Task: estimate the r²SCAN result for V$_5$Mn (space group Imma, orthorhombic).
Answer: volume per atom 13 Å^3/atom

Q: What does r²SCAN give for Pd$_4$Si (space group Cmmm, orthorhombic)?
A: The formation energy per atom is -0.5 eV per atom.

Task: estimate the r2SCAN shifted to the HSE06 gap result for Rb$_3$CuGe$_4$ (space group Pmmn, orthorhombic).
Answer: calculated absorption edge offset above E$_g$ 0.27 eV, optical absorption edge at 10 μm⁻¹ (direct transitions only) 1.77 eV and ideal PCE at 0.5 μm absorber thickness (direct transitions only) 23.3 %

Q: What does r2SCAN+rVV10 give for Rb$_2$CaPbSb$_2$ (space group Ibam, orthorhombic)?
A: The volume per atom is 40 Å^3/atom.

Task: estimate the r²SCAN result for PdV$_2$O$_6$ (space group C2/m, monoclinic).
Answer: average QTAIM atomic volume of Pd 13.5 Å3, average QTAIM atomic volume of V 6.7 Å3 and average QTAIM atomic volume of O 12.2 Å3

Task: estimate the r²SCAN result for La$_5$Ir$_2$In (space group I4/mcm, tetragonal).
Answer: n(In 5s) per atom summed over filled states 1.2, normalized first moment of the occupied In 5s projected density of states about E$_F$ -5.32 eV, n(In 5p) per atom summed over filled states 2.3 and normalized first moment of the occupied In 5p projected density of states about E$_F$ -1.08 eV

Task: estimate the r²SCAN result for Hf$_2$MoPd (space group P4/mmm, tetragonal).
Answer: volume per atom 18 Å^3/atom

Q: What does r2SCAN+rVV10 give for TaNi$_2$Te$_2$ (space group Pnma, orthorhombic)?
A: The G is 28.2 GPa, the E is 72.0 GPa, the Poisson's ratio is 0.28, the density is 9.30 g cm⁻³, the bulk modulus under hydrostatic loading is 40.0 GPa and the universal anisotropy index A^U is 3.8.

Q: What does r2SCAN+U give for MnIn$_2$SnO$_6$ (space group R3, rhombohedral)?
A: The G is 64.6 GPa, the E is 172 GPa, the Poisson's ratio is 0.33, the density is 6.69 g cm⁻³, the bulk modulus under hydrostatic loading is 165 GPa and the universal anisotropy index A^U is 0.21.

Task: estimate the r²SCAN result for Au$_4$ZnSn (space group P2/m, monoclinic).
Answer: average imaginary part of the interband relative permittivity (800–2500 nm) 50

Q: What does r²SCAN give for barium nitridoborate (space group P2$_1$2$_1$2$_1$, orthorhombic)?
A: The electron density-of-states effective mass is 1.4 m_e, the conduction-band effective DOS at 300 K is 4.4e+19 per cm³, the energy difference between the first and second conduction bands is 0.06 eV, the effective mass of a hole (m*$_h$) is 6.5 m_e, the valence-band density-of-states effective mass is 11 m_e and the effective DOS N$_v$ (T = 300 K) is 9.2e+20 per cm³.

Task: estimate the r2SCAN+rVV10 shifted to the HSE06 gap result for Tl$_3$La$_2$PuTe$_6$ (space group C2/m, monoclinic).
Answer: long-wavelength refractive index 2.85, optical dielectric constant 8.13, 589 nm refractive index 3.17, birefringence in the long-wavelength limit 0.051, Δn(589 nm) 0.133 and optical absorption edge at 1 μm⁻¹ (direct transitions only) 1.58 eV

Task: estimate the r²SCAN result for SrAgAu (space group P-6m2, hexagonal).
Answer: G 18.3 GPa, E 49.0 GPa, Poisson's ratio 0.34, density 8.39 g cm⁻³, bulk modulus under hydrostatic loading 44.9 GPa and universal anisotropy index A^U 0.65

Task: estimate the r²SCAN result for HfCoSn (space group P-62m, hexagonal).
Answer: G 79.2 GPa, E 202 GPa, Poisson's ratio 0.27, density 11.4 g cm⁻³, bulk modulus under hydrostatic loading 148 GPa and universal anisotropy index A^U 0.90

Q: What does r²SCAN give for Hf$_3$B$_2$Bi (space group P6$_3$/mmc, hexagonal)?
A: The abs. cross section per particle volume (small sphere in water, 400–700 nm) is 17 μm²/μm³ and the abs. cross section per particle volume (small sphere in water, 700–1350 nm) is 4.0 μm²/μm³.

Task: estimate the r²SCAN result for Ni2RuZnC (space group P4/mmm).
Answer: average QTAIM atomic volume of Ni 10.8 Å3, average QTAIM atomic volume of Ru 14.8 Å3, average QTAIM atomic volume of Zn 11.9 Å3 and average QTAIM atomic volume of C 7.6 Å3

Q: What does r2SCAN+rVV10 give for La$_2$NiCuBi$_4$ (space group P-4m2, tetragonal)?
A: The average QTAIM atomic volume of La is 23.2 Å3, the average QTAIM atomic volume of Ni is 15.9 Å3, the average QTAIM atomic volume of Cu is 15.2 Å3 and the average QTAIM atomic volume of Bi is 32.8 Å3.

Task: estimate the r²SCAN result for Sr$_2$H$_2$Po (space group I4/mmm, tetragonal).
Answer: m$_e$* (∥ ab) 0.45 m_e and conduction-band effective mass along c 0.28 m_e

Q: What does HSE06 give for CaMnN2 (space group Pnma)?
A: The calculated bandgap is 0.0 eV.

Q: What does r²SCAN give for SrBi(BF$_4$)F$_6$ (space group P2$_1$/c, monoclinic)?
A: The formation energy per atom is -2.9 eV per atom.

Q: What does r2SCAN+rVV10 give for LaGeSb (space group Cmcm, orthorhombic)?
A: The n(La 5d) per atom summed over filled states is 2.2, the normalized first moment of the occupied La 5d projected density of states about E$_F$ is -2.41 eV, the n(La 4f) per atom summed over filled states is 0.2, the normalized first moment of the occupied La 4f projected density of states about E$_F$ is -1.54 eV, the n(Ge 4s) per atom summed over filled states is 1.4 and the normalized first moment of the occupied Ge 4s projected density of states about E$_F$ is -8.18 eV.

Q: What does r²SCAN give for Rb$_2$Tl$_2$PdO$_6$ (space group C2/m, monoclinic)?
A: The ∂E$_g$/∂p is 35.7 meV/GPa, the calculated hydrostatic deformation potential of the gap (dE_g/dlnV) is -2.48 eV, the calculated a$_V$ (lowest direct gap) is -2.49 eV and the bulk modulus under hydrostatic loading is 69.5 GPa.

Task: estimate the r²SCAN result for PtZnSi (space group Pnma).
Answer: zinc electric field gradient (V$_{zz}$) 1.91 ×10²¹ V/m², EFG asymmetry parameter η at the Zn site 0.74, magnitude of the Zn quadrupole coupling constant 5.63 MHz, maximum zinc nuclear quadrupole resonance (NQR) frequency 1.55 MHz, silicon electric field gradient (V$_{zz}$) -2.17 ×10²¹ V/m² and EFG asymmetry parameter η at the Si site 0.55

Q: What does r2SCAN+rVV10 give for La5AuSe4 (space group Immm)?
A: The n(La 5d) per atom summed over filled states is 2.1, the normalized first moment of the occupied La 5d projected density of states about E$_F$ is -2.83 eV, the n(La 4f) per atom summed over filled states is 0.2, the normalized first moment of the occupied La 4f projected density of states about E$_F$ is -2.52 eV, the n(Au 5d) per atom summed over filled states is 9.5 and the normalized first moment of the occupied Au 5d projected density of states about E$_F$ is -5.09 eV.